Computed values

formula; functional; remark; result
reaction Mo(N(CH3)2)2* + O* → Mo(CH3NCH2)(N(CH3)2)* + OH* on Mo(111); harmonic transition-state theory on RPBE//rev-vdW-DF2; -; "200 °C forward rate constant per site at unit coverages, log10(k/s⁻¹) 5.2; 300 °C forward rate constant per site at unit coverages, log10(k/s⁻¹) 6.5; 400 °C forward rate constant per site at unit coverages, log10(k/s⁻¹) 7.5; log10 of the reverse rate constant in s⁻¹ at 300 °C, per site at unit coverages 9.3"
the reaction CH3C(O)2CC(CH)O* → CH3C(O)O* + CHC(C)O* on Ru(10-15); harmonic transition-state theory on RPBE//rev-vdW-DF2; -; "log10 of the forward rate constant in s⁻¹ at 200 °C 6.8; log10 of the forward rate constant in s⁻¹ at 300 °C 8.0; log10 of the forward rate constant in s⁻¹ at 400 °C 8.9; log10 of the reverse rate constant in s⁻¹ at 300 °C, per site at unit coverages -8.4"
Ta(C₂H₅)F₄* + H* -> TaF₄* + C₂H₆* step on the Al-terminated Al₃Ta(110) slab; harmonic transition-state theory on rev-vdW-DF2; "this method missed its lab check on barriers; a lower minimum lies just before the saddle"; "200 °C forward rate constant per site at unit coverages, log10(k/s⁻¹) 8.5; 300 °C forward rate constant per site at unit coverages, log10(k/s⁻¹) 9.3; 400 °C forward rate constant per site at unit coverages, log10(k/s⁻¹) 9.9"
surface reaction CH₃C(ads) → CH₃(ads) + C(ads) on the Si/Ti-terminated (131) face of C54-TiSi₂ (lattice parameters a < b < c); harmonic transition-state theory on optB88-vdW//rev-vdW-DF2; "the same calculation in rev-vdW-DF2 missed its lab check on barriers; the surface itself rearranges"; "log10 of the forward rate constant in s⁻¹ at 200 °C -0.1; log10 of the forward rate constant in s⁻¹ at 300 °C 2.3; log10 of the forward rate constant in s⁻¹ at 400 °C 4.0; log10 of the reverse rate constant in s⁻¹ at 300 °C, per site at unit coverages 5.6"